Simulation summary

LiMnSb in F-43m by r2SCAN+rVV10 => density 4.77 g/cm³, energy above competing phases 174 meV/atom, cohesive energy 2.95 eV/atom
Mn<sub>2</sub>OF<sub>2</sub> in I-42d by a study of an altermagnet's splitting in HSE06 (with r2SCAN+U's k-mesh correction) => mean altermagnetic splitting in HSE06 0.057 eV
Cs<sub>2</sub>AgBiCl<sub>6</sub> double perovskite in Fm-3m by HSEsol => calculated band gap 2.7 eV [expt.: band gap = 2.77 eV (elpasolite (double perovskite), powder, indirect)]
NaBeAs in P4/nmm by an optimally tuned hybrid (PBE-based) => tuned share of exact exchange at short range 28.4 %, spread of the Wannier function that it's tuned on 3.08 Å²
CrNi<sub>6</sub>As in Fm-3m by DFT-PBE => volume 11 Å³ per atom
ZnBe<sub>2</sub>MoN<sub>4</sub> in I-4 by DFT-r2SCAN => density 4.99 g/cm³, cohesive energy 4.92 eV/atom
Gd4Ni3 in I-43d by DFT-PBE => volume 23 Å³ per atom
La4PdO7 in C2/m by DFT-PBE => net moment 0.0 μB per atom
LiSrLaFeO<sub>6</sub> in Cm by r2SCAN+U => volume 11 Å³ per atom
NbSb in Cmcm by DFT-r2SCAN => net moment 0.0 μB per atom
rhombohedral FeF<sub>3</sub> in R-3c by DFT-r2SCAN => net moment 0.0 μB per atom
Sr<sub>2</sub>Al<sub>2</sub>O<sub>5</sub> in Ima2 by DFT-HSE06 => calculated least direct gap 4.58 eV